crystal, symmetry, case, method, remark, (4+/3+) thermodynamic transition level above the valence band edge [eV], (4+/3+) thermodynamic transition level below the conduction band edge [eV], (3+/2+) thermodynamic transition level above the valence band edge [eV], (3+/2+) thermodynamic transition level below the conduction band edge [eV]
β-gallium(III) oxide, "C2/m, #12", Cr_i, HSE06, a lower state may be missing; less sure for a partly filled d or f shell; the host's gap may be too narrow; this method missed its lab check, 0.89, 3.33, 3.55, 0.67